Compound & Space group & System & Functional & Remark & Result & experiment \\
\hline
TaMo & Cmmm, #65 & (100) surface plane, 9.6 Å film & DFT (r2SCAN) & - & E$_{vac}$ − E$_{F}$ 3.84 eV & - \\
zinc-blende GaBi & - & neutral O$_{\mathrm{i}}$, 32-atom cell, Ga-rich & MACE-MPA-0 (machine-learned potential) & - & formation energy E$_{f}$ -1.31 eV & - \\
tetragonal GeO$_{2}$ & - & (110) surface plane, 9.4 Å film & DFT-PBEsol & - & average nearest-neighbor distance ⟨d$_{NN}$⟩ 1.860 Å; film thickness (nucleus to nucleus) 8.757 Å; min. internuclear distance 1.815 Å & - \\
Si$_{5}$P$_{6}$O$_{25}$ & R$\bar{3}$, #148 & neutral V$_{\mathrm{O}}$ (site 3 of 5), 36-atom cell & DFT-PBE & - & calculated largest gap near E$_{F}$ 5.613 eV; calculated HOMO-LUMO gap 5.613 eV & - \\
beta-NaS & - & neutral V$_{\mathrm{Na}}$ (site 2 of 2), 32-atom cell, S-rich & LAK & doubtful: it includes the strain energy of another functional's geometry & formation energy E$_{f}$ 0.61 eV & - \\
chalcopyrite CuGaSe$_{2}$ & - & (110) surface plane, 4.0 Å film & HSE06+D3(BJ) & - & valence band maximum below the vacuum level 6.25 eV & - \\
CuTlSe2 & I-42d & (110) surface, 6.2 Å film & DFT-PBEsol & - & electron affinity χ 4.76 eV & - \\
CuCrOS & Pm, #6 & - & DFT-PBEsol & - & length of lattice vector a 5.447 Å; lattice constant b 3.182 Å; lattice constant c 5.801 Å & - \\
C49 TiSi$_{2}$ & - & (100) surface plane, 7.0 Å film & DFT-PBE & doubtful: it includes the strain energy of another functional's geometry & surface formation energy 1.95 J/m^2 & - \\
ilmenite-type MgSnO3 & R-3 & Si substituting for Sn, 1 in 8 & DFT-PBE & - & calculated largest gap near E$_{F}$ 2.804 eV; calculated HOMO-LUMO gap 2.804 eV & MgSnO3 (phase not stated): optical gap = 3.38 eV (film, direct allowed, spray-deposited from 1:1 Mg:Sn solution, annealed at 500 C, Tauc plot) \\
hcp Hf & P6$_{3}$/mmc, #194 & (0001) surface plane, 7.6 Å film & DFT-PBE & - & electronic density of states near the Fermi level (within about 0.2 eV) 1.801 states/eV per atom & - \\
GaAlN2 & P3m1 & (11-20) surface, 6.3 Å film & PET-OMat-S (machine-learned potential) & - & surface formation energy 1.93 J/m^2 & - \\